tetragonal V2Ru3Zn (space group P4/mmm, No. 123)
functional: rev-vdW-DF2
formation enthalpy: -0.3 eV atom⁻¹

tetragonal PdNiGe (space group P4/nmm, No. 129), ε_biax = +1.5% in the (110) plane, all other strains zero
functional: DFT-r2SCAN
average nearest-neighbor distance: 2.418 Å
distance from palladium to the closest atom in its first coordination shell: 2.494 Å
distance from palladium to the furthest atom in its first coordination sphere: 3.127 Å

orthorhombic Ga3AlNAs3 (space group Pmm2, No. 25)
functional: PET-MAD-S 1.6 (machine-learned potential)
wavenumber of the lowest-lying optical phonon at the Brillouin zone centre (negative if imaginary): 72.71 cm-1

trigonal Mg2Pd3Sn (space group P-3m1, No. 164)
functional: DFT-HSE06
near-Fermi-level density of states (DOS, window half-width ≈ 0.2 eV): 0.305 states/eV per atom

MoSi2-type Ti2Pd (space group I4/mmm, No. 139), +1.5% (110) biaxial strain
functional: DFT (LDA)
wavenumber of the lowest-lying optical phonon at the Brillouin zone centre (negative if imaginary): 146.4 cm-1

tetragonal Li2ClI (space group I-42d, No. 122), +1.5% (001) biaxial strain
functional: DFT-r2SCAN
lattice parameter a: 6.030 Å
length of lattice vector c: 11.62 Å
mass per unit volume: 2.770 g/cc
average nearest-neighbor distance: 2.499 Å
distance from lithium to the closest atom in its first coordination shell: 2.406 Å
distance from lithium to the furthest atom in its first coordination sphere: 2.406 Å

tetragonal Ga2AlNAs2 (space group I-4m2, No. 119), at a pressure of 2.5 GPa
functional: DFT-r2SCAN
volume: 18 A^3/atom

trigonal HgAlSI (space group P3m1, No. 156)
functional: vdW-DF3-opt2
formation enthalpy: -0.8 eV atom⁻¹